Calculated properties

Compound & Space group & System & Method & Result \\
\hline
ordered Cs$_{0.5}$Na$_{0.5}$Br & No. 129 & biaxially strained by +0.75% in the (001) plane & TASK & theoretical direct band gap 7.379 eV \\
In$_{4}$NP$_{2}$As & No. 121 & - & HSE06 & theoretical electronic band gap 0.29 eV \\